DFT results

With AM05, we obtain for ordered Cd₀.₅Zn₀.₅Te (P4̄m2) an average electron effective mass of 0.07 m0.
Calculations on Sc2InGaO6 (P-3m1) (+1.5% uniaxial strain along [11-20]) with PBE yield an average electron effective mass of 0.29 m0.
Calculations on W4S5Te3 (Pm) (at 3 GPa) with LDA yield an average electron effective mass of 0.42 m0.
With PBE, we obtain for pyrochlore cadmium pyroantimonate an average electron effective mass of 0.19 m0.
With PBE, we obtain for BeLu2P2S (P-6m2) an average electron effective mass of 0.56 m0.
With optB88-vdW, we obtain for HfZrO4 (I41/a) (-0.8% uniaxial strain along [001]) an average electron effective mass of 0.84 m0.
Calculations on GeSi₂N₄ (Imma) with r2SCAN+rVV10 yield an average electron effective mass of 0.32 m0.
With MS2, we obtain for BaPbHf2O6 (Pmm2) an average electron effective mass of 0.90 m0.